Within DFT-PBEsol, P_As (site 1 of 2) in Pd₂As (space group P31m, #157) (sublattice concentration 1/9) is found to have an electronic DOS in a window of about ±0.4 eV centered on the Fermi energy of 0.509 states/eV per atom.

Within DFT-PBEsol, the wurtzite BP(10-10) surface (16.5-Å-thick slab) is found to have a VBM depth below vacuum of 4.88 eV.

Within DFT-PBE, the NbC(110) surface (space group F-43m, #216) (13.7-Å-thick slab) is found to have a γ_surf of 1.93 J/m^2. Experimentally, NbC (Fm-3m) has a mean surface energy of 2.35 J/m².

Within DFT (r2SCAN), HfTa₃Nb₂N₆ (space group Cm, #8) (remark: doubtful: it includes the strain energy of another functional's geometry) is found to have an E_f of -1.23 eV atom⁻¹.

A neutral Te-on-Cd antisite in Cd4TeSe3 (space group P-43m) (32-atom cell) was studied in vdW-DF2, where its calculated largest energy gap near the Fermi level equals 0.497 eV and its calculated ε(lowest unoccupied) − ε(highest occupied) equals 0.154 eV.

Neutral v_Ga (site 1 of 2) in ordered Ga₀.₄Al₀.₆P₀.₈As₀.₂ (space group Cm, #8) (pure-element reservoirs, 30-atom supercell) was studied in DFT-PBE (remark: doubtful: it includes the strain energy of another functional's geometry), where its E_f equals 4.43 eV.

Within DFT-PBEsol, Sr₂CoNiO₅ (space group P4/mmm, #123) is found to have an electronic DOS in a window of about ±0.4 eV centered on the Fermi energy of 0.674 states/eV per atom, a degree of spin polarisation around EF of -79.28 % and a max. atomic spin moment ms of 2.298 Bohr magnetons.

TiNiSi-type MnCoSi was studied in DFT (LDA) (remark: doubtful: it includes the strain energy of another functional's geometry), where its E_f equals -0.45 eV atom⁻¹.